First-principles data

rev-vdW-DF2 run on pristine Al(111), ordered monolayer of the amine C6H7N (R-NH2 → RNH2*, R = phenyl), 4.84 molecules per square nanometre, with 2 in the computational cell (remark: this kind of calculation missed its lab check; not every molecule is bonded to the surface) finished: d_SAM (top uncoated-surface atom to top adsorbate atom, excl. H) = 6.5 Å
HSE06-D3(BJ)//r2SCAN+rVV10 run on α-cristobalite SiO2(101) with 4.9 single silanols per nm², etch step (*NH)SiF(CH3)2 + HF(g) + NH3(g) → *NH2 + NH3(g) + SiF2(CH3)2(g) (HF breaking the last Si-N back bond, with NH3 as the proton's relay), 1.63 nm² cell finished: computed energy gap E_g of the thin slab with its surface states prior to the reaction = 6.88 eV, vacuum-referenced highest occupied eigenvalue of the slab prior to the step = -7.90 eV, lowest unoccupied level of the slab relative to the vacuum level before reaction = -1.02 eV, computed electronic band gap of the thin slab model at the end of the step, including surface states, with any evolved gas removed = 6.97 eV, vacuum-aligned highest occupied level of the product slab, free of gaseous products = -8.25 eV, bottom of the slab's unoccupied states relative to vacuum at the end of the step, with any evolved gas removed = -1.28 eV
DFT (r2SCAN) run on amorphous In-Ga oxide (In:Ga = 1:5), O atom (bonded to 1 In and 2 Ga at 1.85 to 2.01 Å), defect-free, quenched sample 5 (remark: such values missed their lab check; a learned potential made the glass) finished: oxygen-17 quadrupolar coupling C_Q = 5.16 MHz, quadrupolar asymmetry parameter η_Q = 0.48
DFT-PBEsol run on wurtzite AlN with Ca on 16.7% of the cation sites and Sn on 16.7% of the cation sites, stress-free, one quasi-random Al32Ca8Sn8N48 cell, uniform polarization reversal through the layered hexagonal structure (remark: the same calculation in r2SCAN+rVV10 missed its lab check; real films switch at far lower fields) finished: intrinsic coercive field from the maximum slope of the switching path, forward = 25.6 MV/cm, theoretical intrinsic coercivity from the steepest slope of the polarization-reversal path, backward = 23.7 MV/cm
HSE06 on r2SCAN geometries run on amorphous Ga-Zn oxide (Ga:Zn = 1:5), O atom (neighbours Zn at 1.82 Å (which has 4 O), Zn at 1.88 Å (4 O), Zn at 1.92 Å (4 O); 3.14 Å from the defect) at an O vacancy holding one H (charge +1; as H on metal; the missing O was bonded to 4 Zn; nearest metals Zn at 1.8 Å, Zn at 1.9 Å, Zn at 2.6 Å, Zn at 2.7 Å and Zn at 3.1 Å) (remark: such values missed their lab check; a learned potential made the glass) finished: oxygen-17 quadrupolar coupling C_Q = 4.62 MHz, quadrupolar asymmetry parameter η_Q = 0.33
DFT (r2SCAN) run on F on O's site in amorphous Ga2O3, at an O site originally bonded to Ga at 1.90 Å, Ga at 1.90 Å, Ga at 1.98 Å (remark: a learned potential made the glass; not checked against measurements; one site in one model) finished: Fermi level, counted upwards from the conduction band minimum, at which the ion takes two electrons and parts into a neutral O vacancy and a distant ion (charge +1) = 0.38 eV
BEEF-vdW on rev-vdW-DF2 geometries run on pristine (10-10) face of GaN, ordered monolayer of the thiol C2H6S (R-SH → RS* + H*, R = ethyl, H* on a surface anion) (remark: this kind of calculation missed its lab check) finished: coverage Γ of lowest E per molecule (tested at 2.43, 3.04 and 4.06) = 3.04 molecules/nm²
r2SCAN+rVV10 run on tetragonal (P42/nmc) ZrO2 with Y on 12.5% of the cation sites and compensating vacancies on 3.12% of the O sites, clamped to the polar phase's (111) plane at 0% biaxial strain, in its own lowest orientation, one quasi-random Zr28Y4O62 cell (remark: this method missed its lab check; a more distorted form of the stress-free polar phase is lower) finished: energy relative to the polar orthorhombic Pca2_1 film = -47.5 meV per formula unit
PBEsol on HSE06 geometries run on monoclinic hafnium oxide, Hf-site vanadium, charge +2, spin 1/2, about C1 symmetry, nucleus: O with 1 V at 1.87 Å and 3 Hf at 2.29 to 2.78 Å, 2.44 Å from the atom with the most spin (remark: a lower, rearranged state exists) finished: Fermi contact hyperfine coupling a_iso of ¹⁷O = -13.4 MHz, axial component of the ¹⁷O hyperfine tensor, (A∥ − A_iso)/2 = -16.4 MHz, oxygen-17 quadrupole coupling constant (QCC) = 1.92 MHz, net unpaired spin inside the atomic Voronoi polyhedron = 0.108 electrons
harmonic transition-state theory on rev-vdW-DF2 run on reaction Ru(dmpd)2* + H* → Ru(dmpd)* + Hdmpd* on Ru(0001), Hdmpd: 2,4-dimethyl-1,3-pentadiene, dmpd: 2,4-dimethylpentadienyl (remark: this method missed its lab check on barriers; the path may rise further; the barrier may be far too high, as the path may not begin at the reactant's lowest pose; only an estimate, as no saddle converged) finished: log10(k_f/s⁻¹) at 200 °C, per site at unit coverages = 6.2, log10(k_f/s⁻¹) at 300 °C, per site at unit coverages = 7.2, log10(k_f/s⁻¹) at 400 °C, per site at unit coverages = 7.9, log₁₀(k_−1/s⁻¹), reverse step, per site with θ = 1 for each reacting adsorbate, T = 300 °C = -13.9
r2SCAN on r2SCAN+rVV10 geometries run on bare m-ZrO2(-111) surface, surface Zr atom (bonded to 6 O, and to N of the adsorbate; 1.4 Å below the adsorbate-free surface's top heavy atom) beside intact adsorbed NF3, adsorption density 0.75 nm⁻² (remark: at best metastable, as a reacted form is lower) finished: ground-state Bader charge of Zr = 2.62 e, Bader charge of Zr with the core hole (hole charge included) = 2.67 e
hybrid DFT (HSE06) run on zinc-blende GaAs (F-43m), Sn on Ga's site next to a vacancy of As, net spin 0 μB at charge +2 and 1 μB at charge +1 (remark: one charge is never the lowest (negative U)) finished: charge-state transition level (2+/+) referenced to the VBM = 0.72 eV, charge-state transition level (2+/+) under the CBM = 0.63 eV
r2SCAN+rVV10//rev-vdW-DF2 run on surface step [CH3][N]1[Si]2[N]([CH3])[C]12[CH3]* → cyclo[C(CH3)N(CH3)SiN(CH3)]* on Co(0001) (remark: the same calculation in rev-vdW-DF2 missed its lab check; an earlier saddle may be higher; further bonds break past the saddle) finished: intrinsic activation energy of the surface step, from the adsorbed reactant = 0.66 eV
B3LYP-D4/C-PCM run on first intermediate in the aqueous cleavage of the In-O bond of In(OH)2(H2O)-OSi(OH)3 (a cluster model of a silicate of In) by H2O2 (keeping its O-O bond), 3 further explicit waters, etchant at 1 mol/L, a path on which the metal first binds the new group; at this point: with the bond whole and a new group other than water on the metal finished: indium–oxygen separation along the bond to the leaving group = 2.136 Å
r2SCAN+rVV10 run on clean GaN(10-10) apart from one In atom occupying the nearest like top-layer site not bonded to the site, reaction CH3* + H* → CH4(g) (recombinative desorption) at two bonded surface atoms (Ga-CH3 and N-H), 1.32 nm² surface cell finished: transition-state interatomic distance of the C–H bond made in the reaction = 1.37 Å, R(Ga-C) in the transition-state geometry, bond broken = 2.21 Å, R(N-H) in the transition-state geometry, bond broken = 1.45 Å, lower bound on the imaginary frequency of the transition state = 1514 cm⁻¹
DFT (r2SCAN) run on amorphous In-Ga-Zn-O (In:Ga:Zn = 5:1:6), O atom (bonded to 1 Ga and 2 Zn; 3.28 Å from the defect) at an O vacancy (charge 0; the missing O was bonded to 1 In and 3 Zn; nearest metals In at 1.8 Å, Zn at 1.9 Å, Zn at 2.1 Å, Zn at 2.7 Å and Zn at 3.7 Å) (remark: such values missed their lab check; a learned potential made the glass) finished: oxygen-17 quadrupolar coupling C_Q = 4.95 MHz, quadrupolar asymmetry parameter η_Q = 0.27
r2SCAN-D4/SMD//B3LYP-D4 run on aqueous cleavage of the Si-O bond of Si(OH)3-OAl(OH)3⁻ (a cluster model of a silicate of Al) by water (helped by H3PO4), 3 additional explicit water molecules, 1 M etchant, associative mechanism (remark: this method missed its lab check; in ωB97M-V/SMD it lies below a neighboring minimum, so is no barrier from that side; includes the metal's uptake of water; the metal may hold too few waters; forms with a further bridge, which can be much lower, were left out) finished: free energy of TS1 (Si–O formation with H transfer) relative to the isolated reactants at 25 °C = 40.5 kJ/mol, ΔG‡(TS2, H transfer) measured from the separated reactants at 25 °C = 34.0 kJ/mol
r2SCAN on r2SCAN+rVV10 geometries run on amorphous InGaZnO4 with 6.9 OH groups/nm², C atom (in C8H23N2Si; bonded to 2 H, N and C; one of 4 alike) of reacted SiH2(NEt2)2 (turned into C8H23N2Si (with H from the slab, on Ga and O)), adsorption density 0.43 nm⁻² (remark: one small patch, and a learned potential made the glass; the surface is metastable, as it has a lower form; other products may be lower) finished: ground-state Bader charge of C = 0.30 e, Bader charge of C with the core hole (hole charge included) = -0.77 e, Bader electrons gained by the adsorbate upon core-hole creation (overestimates the charge transfer) = 0.10, highest minus lowest initial-state C 1s core-level shift (CLS) among like atoms = 0.16 eV
rev-vdW-DF2 run on reaction N2H4* → 2 NH2* on Ir(111) precovered with 1.9 hfac per nm², 1.61 nm² cell, hfac: hexafluoroacetylacetonate (remark: this method missed its lab check on clean surfaces' barriers; the barrier may be too low, as DFT didn't follow the whole path) finished: intrinsic activation energy of the surface step, from the adsorbed reactant = 0.53 eV
DFT (r2SCAN) run on BAs (F-43m), in shear on (001) along [110], other stresses relaxed finished: d(B–As) of the most stretched bond at shear strain γ = 0% = 2.072 Å, d(B–As) of the most stretched bond at shear strain γ = 1.4% = 2.082 Å, d(B–As) of the most stretched bond at shear strain γ = 3.5% = 2.097 Å, d(B–As) of the most stretched bond at shear strain γ = 7% = 2.123 Å, d(B–As) of the most stretched bond at shear strain γ = 10.5% = 2.153 Å, d(B–As) of the most stretched bond at shear strain γ = 14% = 2.188 Å
optB88-vdW//rev-vdW-DF2 run on the reaction Cu(hfac)(vtms)* → Cu(vtms)* + hfac* on Al-terminated θ-CuAl2(001) precovered with 1.6 hfac per nm², 1.83 nm² cell, hfac: hexafluoroacetylacetonate, vtms: vinyltrimethylsilane, SiC5H12 (remark: the same calculation in rev-vdW-DF2 missed its lab check on clean surfaces' barriers; the layer rearranges into a higher form than its reference, and a lower one may exist; it binds differently on the clean surface) finished: ΔE_a,app (covered − clean), with gas-phase reference states = 1.60 eV
HSE06 on r2SCAN geometries run on amorphous gallium-zinc oxide (1:1 Ga:Zn), O atom (bonded to 2 Ga and 2 Zn at 1.88 to 2.22 Å), quenched, defect-free, sample ID 4 (remark: such values missed their lab check; a learned potential made the glass) finished: oxygen-17 quadrupolar coupling C_Q = -3.28 MHz
LAK on r2SCAN geometries run on crystalline GaAlAs2 (P-4m2) with 6.8×10²⁰ cm⁻³ of Be impurities at 6.25% Al-site occupancy, ordered alloy supercell, periodic charge-neutral doping, pristine r2SCAN lattice constants, SOC not included (remark: the same calculation in HSE06 missed its lab check) finished: rigid-band optical effective mass of the undoped host along the c axis at the same hole density = 0.498 m0, Drude optical mass transverse to c for the rigid valence bands of the undoped host with the same number of holes = 0.499 m0
HSE06-D3(BJ)//r2SCAN+rVV10 run on CaF2 surface with (111) orientation, reaction Ca* + 2 F* + 2 PMe3(g) → Ca vacancy + CaF2(PMe3)2(g) at a top Ca atom (originally bonded to 7 F), 1.52 nm² surface cell (remark: not checked against measurements) finished: overall reaction energy per removed atom = 4.76 eV